Calculated properties

1. CO2Zr6 [P-31m]: DFT-r2SCAN volume 16.3 Å³/atom